intermetallic LaAu2Bi in P63/mmc, no. 194
functional: r2SCAN+rVV10
absolute value of eQV_zz/h at the gold nucleus: 122 MHz
highest pure quadrupole resonance frequency of gold: 61.0 MHz

zircon-type PrCrO4
functional: r2SCAN+U shifted to the HSE06 gap
index of refraction at 589 nm for light polarized perpendicular to the c-axis: 2.05
index of refraction along c at a wavelength of 589 nm: 2.17

NiSeO2 in P1, no. 1
functional: r2SCAN+U
phonon entropy Sph(50 K): 9.6 J/(mol K)

intermetallic Ti5CrCo6 in Cmmm, no. 65
functional: r2SCAN+SOC
m_orb(Cr) for M ∥ b: -0.008 μB
m_orb(Cr) for M ∥ a: -0.010 μB

barium zirconium nitride (BaZrN2) in P4/nmm, no. 129, interstitial nitrogen, growth conditions giving the lowest defect formation energy
functional: r2SCAN with HSE06 band edges
remark: further charges may be stable
formation energy (charge +3, Fermi level at VBM): 1.04 eV
formation energy (charge +2, Fermi level at VBM): 1.08 eV
formation energy (charge +1, Fermi level at VBM): 1.28 eV

CsNiH3 in P63/mmc
functional: r2SCAN shifted to the HSE06 gap
Abbe's number: 5.3

amorphous gallium-selenium (29 at.% Ga and 71 at.% Se)
functional: r²SCAN
static k value: 11.696

vanadium iridium carbide (V2IrC) in R3m, no. 160, 193Ir Mössbauer spectroscopy
functional: r²SCAN
nuclear quadrupole splitting of Ir: -2.39 mm/s
EFG Vzz (Ir): -15.5 ×10²¹ V/m²
EFG asymmetry (Ir): 0.00